DFT results

crystal  space group  theory  calculated band gap [eV]
Co2 Cu1 Pt1  P4mm, no. 99  HISS  0.0